Computed values

Task: estimate the transition-state theory on ωB97M-V//r2SCAN+rVV10 result for the reaction O-Hf(NEtMe)2(OH)* + H2O → O-Hf(NEtMe)(OH)2* + HNEtMe (co-reactant's ligand exchange; following O-H* + Hf(NEtMe)4 → O-Hf(NEtMe)3* + HNEtMe and then O-Hf(NEtMe)3* + H2O → O-Hf(NEtMe)2(OH)* + HNEtMe; the grafted Hf is bonded to one O and one OH of the surface) on alpha-cristobalite SiO2 (101) surface, single silanol coverage 4.9 /nm² (1.63 nm² cell) (remark: r2SCAN+rVV10 missed its lab check on barriers; a lower path may exist).
Answer: log10 of the reaction rate per free site in s⁻¹ from the gas at 1 Torr and 100 °C 4.9, log10 of the reaction rate per free site in s⁻¹ from the gas at 1 Torr and 200 °C 4.2, log10 of the reaction rate per free site in s⁻¹ from the gas at 1 Torr and 300 °C 3.7, log10 of the reaction rate per free site in s⁻¹ from the gas at 1 Torr and 400 °C 3.4, log10 of the surface reaction rate constant in s⁻¹, starting from the adsorbed state, at 100 °C 6.5 and log10 of the surface reaction rate constant in s⁻¹, starting from the adsorbed state, at 200 °C 7.7

Q: What does transition-state theory on r2SCAN+rVV10 give for the etch step (*Si)3Si(CH3) + HCl(g) → (*Si)2SiCl(CH3) + *SiH (HCl breaking the Si-Si back bond) on (111) face of silicon with all top-layer atoms singly terminated by CH3 (1.15 nm² cell) (remark: this method missed its lab check on barriers)?
A: The log10 of the reaction rate per free site in s⁻¹ from the gas phase at 1 Torr and 25 °C is -30.6, the log10 of the reaction rate per free site in s⁻¹ from the gas phase at 1 Torr and 250 °C is -16.4, the log10 of the reaction rate per free site in s⁻¹ from the gas phase at 1 Torr and 600 °C is -8.8 and the log10 k (k in s⁻¹, reaction from the adsorbed state, 25 °C) is -23.8.